DFT results

Nb₆TaHf (Amm2) was studied in MS-B86bl, where its N(E) within ~0.4 eV of EF equals 1.366 states/eV per atom. Within HSE03, the (112̄0) facet of In₅Te₂SeS₂ (R3̄m) (8.3 Å film) is found to have a N(E) within ~0.2 eV of EF of 0.322 states/eV per atom. The (101̄0) facet of Al₅Mn (P6̄2m) (12.1 Å film) was studied in r²SCAN+rVV10, where its workfunction equals 3.82 eV. Within rSCAN, a lithium atom occupying a sodium lattice site (Li_Na) in Ta₂NaKO₆ (Fm3̄m) (1 in 4) (remark: doubtful: it includes the strain energy of another functional's geometry) is found to have a substitution energy of 0.13 eV.